{"formula": "bare W(110)", "case": "Cl atom (bonded to Si, and to W of the surface; one of 3 alike) of intact adsorbed SiHCl3, coverage 0.88 per nm²", "xc": "r²SCAN ΔSCF on r²SCAN+rVV10 geometries", "remark": "its lab check passed, but had no case like this; at best metastable, as a reacted form is lower", "Cl 2p3/2 XPS peak position on a Fermi-referenced binding-energy scale calibrated with one measured line [eV]": 200.83}
{"formula": "reaction CoCl2* + Si* → CoCl* + SiCl* on the Co(0001) surface", "xc": "r²SCAN+rVV10//rev-vdW-DF2", "remark": "the same calculation in rev-vdW-DF2 missed its lab check; the saddle is only one stage's, and another may be higher; DFT didn't follow the whole path", "E_a relative to separately adsorbed reactants [eV]": 0.09}
{"formula": "gas-phase dissociative ionization e⁻ + Zr(OtBu)2 → Zr(OtBu)⁺ + OtBu + 2 e⁻", "xc": "B2GP-PLYP-D3(BJ)//ωB97X-D3(BJ)", "remark": "not checked against measurements", "reaction threshold energy from thermochemistry at 0 K [eV]": 10.86}
{"formula": "low quartz (SiO2)", "case": "defect pair of H at an interstitial site and an O interstitial, net spin moment: 0 μB for charge +1, 1 μB for charge 0, metastable defect configuration for charge 0", "xc": "DFT-r2SCAN", "remark": "a lower electronic state was found; such energies were too low in their lab check", "vertical emission energy for radiative capture of an electron by the defect in charge state +1 [eV]": 0.66, "Franck-Condon photoionization energy for hole release from charge +1 [eV]": 5.95}
{"formula": "tetragonal Hf2Zn", "sg": "I4/mmm", "case": "cell and coordinates from the r²SCAN meta-GGA", "xc": "DFT-HSE06", "G/A (ballistic) across (001) [×10¹⁵ S/m²]": 0.378, "G/A (ballistic) across (100) [×10¹⁵ S/m²]": 0.636, "G/A (ballistic) across (110) [×10¹⁵ S/m²]": 0.640, "G/A (ballistic) across (101) [×10¹⁵ S/m²]": 0.623, "G/A (ballistic) across (111) [×10¹⁵ S/m²]": 0.636}
{"formula": "a free-standing (010) film of 6 cation layers cut from monoclinic (P21/c) HfO2", "case": "with 2 × (O replaced by NH) on each face per 26 Å² cell", "xc": "r²SCAN+rVV10", "remark": "not checked against measurements", "(d_1,2 − d_bulk)/d_bulk for cation planes numbered from the surface (mean over both sides of the slab) [%]": -12.8, "(d_2,3 − d_bulk)/d_bulk for cation planes numbered from the surface (mean over both sides of the slab) [%]": 1.6, "(d_3,4 − d_bulk)/d_bulk for cation planes numbered from the surface (mean over both sides of the slab) [%]": -0.6}
{"formula": "Si2H6* + Cl* → SiH3SiH2* + HCl* on Mo(110) (8.9 Cl/nm² precoverage)", "case": "surface cell area 1.12 nm²", "xc": "harmonic transition-state theory on r²SCAN+rVV10//rev-vdW-DF2", "remark": "the same calculation in rev-vdW-DF2 missed its lab check on clean surfaces' barriers; an adsorbed state may be short-lived; the layer rearranges into a higher form than its reference, and a lower one may exist; only an estimate, as no saddle converged", "log10 k_fwd (s⁻¹ per site, unit coverages) at 200 °C": -5.5, "log10 k_fwd (s⁻¹ per site, unit coverages) at 300 °C": -2.6, "log10 k_fwd (s⁻¹ per site, unit coverages) at 400 °C": -0.5, "log10 of the backward rate constant in site⁻¹ s⁻¹ at 300 °C and unit coverages": 5.4}
{"formula": "InP (001) (clean, 2x4 mixed-dimer reconstruction)", "case": "reaction H2S(g) → SH* + H* (dissociative adsorption; SH goes to the In atom and H to the P atom) at the two atoms of one dimer (bare In and bare P), 2.77 nm² surface cell", "xc": "RPBE//r²SCAN+rVV10", "remark": "not checked against measurements", "adsorption energy before reaction, E(adsorbed) − E(separated) [eV]": -0.06, "energy of reaction, from isolated reactants to product [eV]": -0.77}
{"formula": "reaction between adsorbed Al(N(CH3)2)3 and adsorbed TiF4 yielding Al(N(CH3)2)3F and TiF3 adsorbates on aluminum-terminated Al3Ti(110)", "xc": "RPBE//rev-vdW-DF2", "remark": "this method puts whole depositions too far uphill", "surface reaction energy ΔE, each adsorbate in its own cell [eV]": 0.90}
{"formula": "N on O's site in amorphous In-Zn oxide (In:Zn = 5:1)", "case": "Fermi level at the conduction band minimum, against ½N2 and ½O2", "xc": "HISS", "remark": "a learned potential made the glass; not checked against measurements, and a related check on crystals missed", "site-to-site standard deviation of the formation energy in charge state +1 [eV]": 0.46, "site-to-site standard deviation of the formation energy in charge state -1 [eV]": 0.31}
{"formula": "Bi/Na-substituted SrTiO3 in the perovskite structure (1 Sr-site Bi and 1 Sr-site Na per 4 f.u.)", "case": "most stable configuration found, stress-free, Pm symmetry", "xc": "r²SCAN+rVV10", "remark": "not checked against measurements", "average Sr–ligand bond length [angstrom]": 2.700, "minimum Sr bond distance d_min [angstrom]": 2.509, "Sr-site ECoN": 10.5, "max. Sr displacement from ideal site [angstrom]": 0.26, "average Na–ligand bond length [angstrom]": 2.661, "minimum Na bond distance d_min [angstrom]": 2.439}
{"formula": "glassy ZrO2", "case": "one Kr atom, at one supercell's bottleneck, ringed by 5 Zr and 5 O atoms and centred 1.79 Å from the nearest atom of the empty host, with a closest Kr–O contact of 2.52 Å", "xc": "rev-vdW-DF2 on r²SCAN+rVV10 geometries", "remark": "not checked against measurements; a learned potential made the glass; bonds of the glass change; a lower path may be missing", "activation energy for permeation, from the gas phase to the top of the easiest path through the glass [eV]": 5.52, "percolation barrier for diffusion through the glass, measured from the deepest site [eV]": 3.68}
{"formula": "clean Si-terminated IrSi(100) surface (MnP-type structure)", "case": "as-cut d_12 = 0.76 Å, second layer (Si), 1x1 surface unit cell", "xc": "DFT-r2SCAN", "Δd_12 [%]": 18.9}
{"formula": "Si3Ge (P-4m2) with B on 4.17% of the Si sites (1.5×10²¹ cm⁻³)", "case": "ordered alloy, periodic array of neutral dopants, site beside 4 Si, at the undoped r2SCAN lattice, site symmetry -42m, no spin-orbit coupling", "xc": "LAK on r²SCAN geometries", "remark": "not checked against measurements; another form is close in energy, and other methods may prefer it", "doped-to-undoped band velocity ratio at the Fermi surface, corrected for supercell band folding": 0.99, "spectral weight of the band crossing E_F after unfolding [%]": 99, "relative B weight in the band's Fermi-surface states [%]": 3.5, "projection of the pristine host band onto the atom the dopant replaces, at the Fermi surface [%]": 2.7}
{"formula": "gas-phase reaction [B(tBu)3]2 → 2 B(tBu)3", "xc": "PBE0-D3(BJ)", "remark": "not checked against measurements; the dimer is a loose pair", "enthalpy change of dissociation at 298 K [kJ mol⁻¹]": 19.6, "reaction entropy at a temperature of 298 K and a pressure of 1 bar [J/(mol K)]": 185}
{"formula": "a-InGaZnO4 (cooling rate 3 K/ps)", "case": "O atom (bonded to 1 In, 1 Ga and 1 Zn at 1.78 to 2.11 Å), melt-quench model no. 8, without defects", "xc": "LAK on r²SCAN geometries", "remark": "such values missed their lab check; a learned potential made the glass", "¹⁷O quadrupole coupling constant (C_Q) [MHz]": -4.42}
{"formula": "amorphous phase of In-Ga-Zn-O with 1:1:2 cation stoichiometry", "case": "O atom (bonded to 2 Ga and 1 Zn; to 1 In, 2 Ga and 1 Zn without the defect; 2.57 Å from the defect) at interstitial H (charge +1; as a hydroxyl; nearest metals Zn at 2.3 Å, Zn at 2.6 Å, Zn at 2.6 Å, In at 2.7 Å and In at 2.8 Å)", "xc": "DFT-r2SCAN", "remark": "not checked against measurements; a learned potential made the glass; without the cell's charged background, about 0.2 eV higher per unit of positive charge; with the core hole its sign may differ", "initial-state chemical shift of the O 1s binding energy from its mean in the defect-free film [eV]": -0.15, "initial-state chemical shift of the O 1s XPS binding energy from the same atom's defect-free value [eV]": -0.49}
{"formula": "gas-phase dissociative electron attachment e⁻ + MoCl5(NHMe) → MoCl5 + NHMe⁻", "xc": "ωB97M-V//ωB97X-D3(BJ)", "remark": "not checked against measurements; far from the other functionals", "reaction threshold energy from thermochemistry at 0 K [eV]": 0.82}
{"formula": "AlN(10-10) surface with each top-layer Al capped by one NH2 and each top-layer N by one H", "case": "band of the N-H stretch of NH bonded to Al and Hf (one mode per cell) at the reacting site after the step N-H* + Hf(NEtMe)4 → N-Hf(NEtMe)3* + HNEtMe, cell area 0.9 nm²", "xc": "DFT-PBEsol", "remark": "not checked against measurements; the product may have lower forms; rough, from few k-points", "sum of the two in-plane components of the infrared intensity per cell [km/mol]": 12}
{"formula": "amorphous phase of In-Ga-Zn-O with 4:2:3 cation stoichiometry", "case": "O atom (neighbours Ga at 1.87 Å (which has 4 O), In at 2.13 Å (4 O), In at 2.16 Å (5 O); 2.76 Å from the defect) at an O vacancy (charge 0; the missing O was bonded to 1 In, 1 Ga and 2 Zn; nearest metals Ga at 1.7 Å, Zn at 1.9 Å, Zn at 2.0 Å, In at 2.9 Å and Ga at 3.2 Å)", "xc": "r²SCAN with half a core hole", "remark": "such values missed their lab check; a learned potential made the glass", "defect-induced shift of the same atom's O K-edge onset [eV]": -0.20, "O K-edge NEXAFS centroid shift referenced to the same atom without the defect [eV]": -0.17}
{"formula": "isolated system of one neutral niobium atom and one neutral bismuth atom", "case": "lowest-lying state found, measured from the free-atom dissociation limit", "xc": "scalar-relativistic PBE0", "remark": "not checked against measurements", "pair interaction energy at an interatomic distance of 0.4 Å [eV]": 7788.2, "pair interaction energy at an interatomic distance of 0.45 Å [eV]": 5450.8, "pair interaction energy at an interatomic distance of 0.5 Å [eV]": 3916.0, "pair interaction energy at an interatomic distance of 0.6 Å [eV]": 2172.0, "pair interaction energy at an interatomic distance of 0.7 Å [eV]": 1273.9, "pair interaction energy at an interatomic distance of 0.8 Å [eV]": 762.4}
{"formula": "aqueous species VF2(H2O)4⁺", "case": "octahedral coordination, spin triplet", "xc": "ωB97M-V/SMD//B3LYP-D4 with no outer waters", "min. V-F Wiberg bond order (WBO)": 0.64, "highest Wiberg bond index (WBI) between V and F": 0.65, "lowest V–OH2 Wiberg bond index": 0.26, "maximum V–OH₂ Wiberg bond index": 0.30}
{"formula": "amorphous phase of In-Ga-Zn-O with 3:1:1 cation stoichiometry", "case": "Zn atom (neighbours O at 1.91, 1.92, 1.98 and 2.07 Å; nearest metal Zn at 2.98 Å), melt-quench model no. 1, without defects", "xc": "HSE06 ΔSCF on r²SCAN geometries", "remark": "not checked against measurements; a learned potential made the glass", "XPS chemical shift ΔE_b of the Zn 2p level relative to its mean in the defect-free film [eV]": -0.15}
{"formula": "reaction HF + In(OH)2(OIn(OH)2(H2O))(H2O) → InF(OH)2(H2O) + In(OH)3(H2O) in water", "case": "1 M undissociated species in pure water, implicit solvent only", "xc": "PBE0-D3(BJ)/SMD//B3LYP-D4", "remark": "checked against only a few measurements; the continuum hydrates HF too weakly", "Gibbs free energy change for the reaction at 25 °C [kJ mol⁻¹]": -5.7}
{"formula": "Σ5 (740)/(810)[001] asymmetric tilt grain boundary in fcc Rh", "xc": "DFT-r2SCAN", "d_min(Rh-Rh) [angstrom]": 2.38}
{"formula": "180° domain wall of (100) orientation in Hf0.5Zr0.5O2 in its polar orthorhombic Pca2_1 structure", "case": "with the tetragonal pattern kept and the polar layers shifted by half a cell, cations ordered in planes that alternate along c, at -2% biaxial strain across the polar axis", "xc": "DFT-r2SCAN", "remark": "not checked against measurements", "domain wall energy density [mJ/m²]": 494.1, "barrier for the whole wall to move one step, with oxygen staying in its cation tetrahedron [mJ/m²]": 10.2, "ΔP across the domain wall with O confined to its cation tetrahedron [μC/cm²]": 117.6}
{"formula": "amorphous phase of In-Ga-Zn-O with 3:1:2 cation stoichiometry", "case": "Zn atom (bonded to 5 O at 2.04 to 2.22 Å), melt-quench model no. 6, without defects", "xc": "LAK on r²SCAN geometries", "remark": "such values missed their lab check; a learned potential made the glass", "⁶⁷Zn NQCC (C_Q) [MHz]": -6.9}
{"formula": "beta-Ga2O3", "sg": "C2/m", "case": "Na on Ga's site, octahedral Ga site, charge -2", "xc": "DFT-HSE06", "interatomic distance r between Na and its 5th–6th closest O atoms [angstrom]": 2.28, "radial spring constant between sodium and the 5th to 6th closest oxygen atoms [eV/Å²]": 1.6}
{"formula": "the reaction cyclo[C(CHC)CCCHCH]* → cyclo[CCCCHCH]* + CHC* on Al-terminated RuAl(100)", "xc": "harmonic transition-state theory on r²SCAN+rVV10//rev-vdW-DF2", "remark": "the same calculation in rev-vdW-DF2 missed its lab check on barriers", "log₁₀ of the forward rate constant k_f (s⁻¹) at 200 °C": -7.6, "log₁₀ of the forward rate constant k_f (s⁻¹) at 300 °C": -4.1, "log₁₀ of the forward rate constant k_f (s⁻¹) at 400 °C": -1.5, "log10 of the backward rate constant in site⁻¹ s⁻¹ at 300 °C and unit coverages": 7.0}
{"formula": "diamond (C)", "case": "Mo substitutional, charge state 0, 2 unpaired spins", "xc": "DFT-r2SCAN", "direction-independent on-site spring constant k of molybdenum [eV/Å²]": 42.2}
{"formula": "rock-salt MgO with 4 Ca for Mg in 16 formula units", "case": "one quasi-random cell, stress-free, space group P1, pseudocubic axes a ≤ b ≤ c", "xc": "DFT-PBEsol", "remark": "the same calculation in PBEsol on the r2SCAN+rVV10 structure missed its lab check", "electronic dielectric constant along a": 3.45, "high-frequency dielectric constant along b": 3.45, "c-axis electronic dielectric constant": 3.48}
{"formula": "layered hexagonal (held flat) ZnO", "case": "clamped to the wurtzite phase's (0001) plane at -2% biaxial strain", "xc": "DFT (LDA)", "remark": "not checked against measurements", "lattice constant a [angstrom]": 3.124, "lattice parameter c [angstrom]": 4.974}